DFT results

According to PBE+D3, Zn<sub>2</sub>HgCdS<sub>4</sub> in No. 156 has a directionally averaged hole effective mass (harmonic mean) of 0.355 m_0.
At the r2SCAN level, Sn<sub>3</sub>Si<sub>5</sub> in No. 215 (at 2 GPa) shows a directionally averaged hole effective mass (harmonic mean) of 0.175 m_0.
According to PBE, Sc<sub>3</sub>AlO<sub>6</sub> in No. 146 (-1.5% uniaxial strain parallel to [0001]) has a directionally averaged hole effective mass (harmonic mean) of 1.247 m_0, an E(ε) − E(0) of 1.758 meV/atom and a tension-positive uniaxial stress of -3.221 GPa.
At the r2SCAN level, K4Cl3Br in R-3m (+3% biaxial strain in the (0001) plane, other dimensions held) shows a directionally averaged hole effective mass (harmonic mean) of 2.573 m_0, an E(ε) − E(0) of 6.859 meV/atom and an average in-plane normal stress (+ tensile, − compressive) of 1.060 GPa.
At the r2SCAN level, potassium diiodoargentate in No. 164 shows a directionally averaged hole effective mass (harmonic mean) of 0.891 m_0.
At the GLLB-SC level, GaAl<sub>2</sub>In<sub>3</sub>P<sub>3</sub>As<sub>3</sub> in No. 8 (-3% uniaxial strain parallel to [001]) shows a directionally averaged hole effective mass (harmonic mean) of 0.276 m_0.
According to PBE+U, TaNb2VO10 in Pm (at 8 GPa) has a directionally averaged hole effective mass (harmonic mean) of 2.185 m_0.
According to PBE, Ga<sub>3</sub>InO<sub>6</sub> in No. 146 (+3% (0001) biaxial strain) has a directionally averaged hole effective mass (harmonic mean) of 1.833 m_0.
According to PBE+D3, In3Ga2P4As in R3m (at 2 GPa) has a directionally averaged hole effective mass (harmonic mean) of 0.132 m_0.
At the PBE level, AlGaAs2 in P3m1 shows a directionally averaged hole effective mass (harmonic mean) of 0.143 m_0.
According to GLLB-SC, an isolated sheet of CaH<sub>4</sub>ZnO<sub>4</sub> (-0.5% in-plane biaxial strain) (remark: doubtful) has a directionally averaged hole effective mass (harmonic mean) of 1.548 m_0.
At the PBE level, Ba2ZrTiO6 in Amm2 (-1% uniaxial strain along [100]) shows a directionally averaged hole effective mass (harmonic mean) of 1.361 m_0, an E(ε) − E(0) of 1.014 meV/atom and a tension-positive uniaxial stress of -2.131 GPa.
At the optB88-vdW level, vacancy-ordered double perovskite cesium tin(IV) chloride in No. 225 (in the unit cell of Tl<sub>2</sub>SnCl<sub>6</sub>) (remark: doubtful) shows a directionally averaged hole effective mass (harmonic mean) of 1.334 m_0.
According to PBEsol, Ba<sub>2</sub>CsAsCl<sub>2</sub> in No. 187 (remark: doubtful) has a directionally averaged hole effective mass (harmonic mean) of 1.301 m_0.
At the PBEsol level, Sr<sub>2</sub>Cl<sub>2</sub>BrI in No. 160 shows a directionally averaged hole effective mass (harmonic mean) of 1.509 m_0.
At the revTPSS level, Cd5SeTe4 in R3m shows a directionally averaged hole effective mass (harmonic mean) of 0.180 m_0.
At the r2SCAN level, Ti<sub>2</sub>ZrBa<sub>3</sub>O<sub>9</sub> in No. 25 (at 5 GPa) (remark: doubtful) shows a directionally averaged hole effective mass (harmonic mean) of 1.289 m_0.
According to LDA, Pb<sub>8</sub>SSe<sub>5</sub>Te<sub>2</sub> in No. 6 (remark: doubtful: the gap is so narrow that the bands may be inverted) has a directionally averaged hole effective mass (harmonic mean) of 0.166 m_0.
At the PBEsol level, Ga<sub>4</sub>InN<sub>5</sub> in No. 160 (+1.5% (0001) biaxial strain) shows a directionally averaged hole effective mass (harmonic mean) of 0.345 m_0, an E(ε) − E(0) of 6.116 meV/atom and an average in-plane normal stress (+ tensile, − compressive) of 5.075 GPa.
According to PBEsol+U, Ca3Mn2O8 in R-3m has a directionally averaged hole effective mass (harmonic mean) of 1.845 m_0 and a maximum local spin moment of 1.863 Bohr magnetons.
According to GFN1-xTB (tight binding), an isolated sheet of W<sub>2</sub>SSe<sub>3</sub> (uniaxial ΔL/L<sub>0</sub> = +0.8% along the in-plane direction orthogonal to a shortest lattice vector) has a directionally averaged hole effective mass (harmonic mean) of 0.779 m_0, an E(ε) − E(0) of 0.648 meV/atom and a uniaxial stress (tension positive) of 0.838 N/m.
At the LDA level, PbCsFBr<sub>2</sub> in No. 123 (-2.25% uniaxial strain parallel to [110]) shows a directionally averaged hole effective mass (harmonic mean) of 0.155 m_0, an E(ε) − E(0) of 0.831 meV/atom and a tension-positive uniaxial stress of -0.334 GPa.
At the r2SCAN level, SnTiCa<sub>2</sub>O<sub>6</sub> in No. 123 (at 9 GPa) (remark: doubtful) shows a directionally averaged hole effective mass (harmonic mean) of 1.088 m_0.
According to PBE, InLa<sub>2</sub>ScO<sub>6</sub> in No. 146 has a directionally averaged hole effective mass (harmonic mean) of 1.935 m_0.